Simulation summary

At the r2SCAN+DMFT at 600 K with a fixed double counting, paramagnetic, from the conductivity under 0.5 eV level, DyFe2B2 in I4/mmm, tetragonal shows a plasma energy of the conductivity under 0.5 eV by DMFT of 4.05 eV. At the r2SCAN+DMFT at 600 K with a fixed double counting, paramagnetic, from the conductivity under 0.5 eV level, Mn2Fe3Al4 in P-3m1, trigonal (double counting: fixed, kelvin: 600, wavelength: 633) shows a plasma energy of the conductivity under 0.5 eV by DMFT of 3.79 eV. According to r2SCAN+DMFT at 600 K with a fixed double counting, paramagnetic, from the conductivity under 0.5 eV, Ru2CrGe in Fm-3m (double counting: fixed, kelvin: 600, wavelength: 633) has a plasma energy of the conductivity under 0.5 eV by DMFT of 1.20 eV. According to PBEsol+DMFT at 600 K with no U on the anions, paramagnetic, from the conductivity under 0.5 eV, tetragonal Sr8Fe8O23 has a plasma energy of the conductivity under 0.5 eV by DMFT of 1.57 eV. According to r2SCAN+DMFT at 600 K with a fixed double counting, paramagnetic, from the conductivity under 0.5 eV, DyMn6Sn6 in P6/mmm, hexagonal has a plasma energy of the conductivity under 0.5 eV by DMFT of 3.24 eV. At the r2SCAN+DMFT at 600 K with a fixed double counting, paramagnetic, from the conductivity under 0.5 eV level, Ni2MnIn in Fm-3m (double counting: fixed, bands: r2scan, kelvin: 600, wavelength: 5000) shows a plasma energy of the conductivity under 0.5 eV by DMFT of 4.36 eV. At the r2SCAN+DMFT at 600 K with U = 8 eV, J = 1.3 eV and a fixed double counting, paramagnetic, from the conductivity under 0.5 eV level, Mn3Pt5 in Cmmm (u: 8.0, j: 1.3, double counting: fixed, bands: r2scan, kelvin: 600, wavelength: 5000) shows a plasma energy of the conductivity under 0.5 eV by DMFT of 5.15 eV. At the r2SCAN+DMFT at 600 K with a fixed double counting, paramagnetic, from the conductivity under 0.5 eV level, Heusler Fe2TiGa shows a plasma energy of the conductivity under 0.5 eV by DMFT of 3.01 eV. According to r2SCAN+DMFT at 600 K with a fixed double counting, paramagnetic, from the conductivity under 0.5 eV, Heusler Fe2MnSi has a plasma energy of the conductivity under 0.5 eV by DMFT of 2.72 eV. At the r2SCAN+DMFT at 600 K with a fixed double counting, paramagnetic, from the conductivity under 0.5 eV level, Co4H in P-3m1, trigonal shows a plasma energy of the conductivity under 0.5 eV by DMFT of 5.91 eV. At the r2SCAN+DMFT at 600 K with a fixed double counting, paramagnetic, from the conductivity under 0.5 eV level, Mn3CoSi in P2_13, cubic shows a plasma energy of the conductivity under 0.5 eV by DMFT of 3.92 eV. According to r2SCAN+DMFT at 600 K with no U on the anions, paramagnetic, from the conductivity under 0.5 eV, GaTi3N2 in P6_3/mmc, hexagonal has a plasma energy of the conductivity under 0.5 eV by DMFT of 3.67 eV.